vacancy-ordered double perovskite Cs2TeCl6(111) surface, 6.2 Å film / HSE06 hybrid DFT / calculated minimum vertical band gap: 3.913 eV
Fe5Co2Ni3 (P2/m), (110) surface, 6.4 Å film / DFT (PBEsol) / density of states N(E) averaged over approximately EF ± 0.2 eV: 1.019 states/eV per atom / spin polarization P close to the Fermi level: -61.03 % / max. atomic spin moment ms: 2.855 Bohr magnetons
scheelite-type CaZnF4(001) surface, 5.5 Å film / r2SCAN meta-GGA / E_surf: 0.6 J/m2
rock-salt BaSe, neutral interstitial hydrogen atom, 32-atom cell, Se-rich / DFT (PBE) (remark: doubtful: it includes the strain energy of another functional's geometry) / ΔEf: 1.7 eV
MoSeTe (#186), free-standing 2D crystal, 1 layer / rev-vdW-DF2 / energy of cleavage: 0.4 J/m2
TaNb2C3(010) surface (#71), 8.9 Å film / WC / vacuum work function: 3.5 eV
ZnGeSb2 (#115), free-standing 2D crystal, 2 layers / rev-vdW-DF2 / mean distance to the closest neighbouring atom: 2.780 Å / height difference Δz between the highest and lowest atoms: 9.079 Å / average layer spacing d_avg: 5.466 Å
TiSiC2 (#186), antimony atom occupying a silicon lattice site, 25% Sb / DFT (PBEsol) / calculated width of the largest electronic gap close to EF: 0.286 eV / calculated energy separation between the highest filled and lowest empty states: 0.000 eV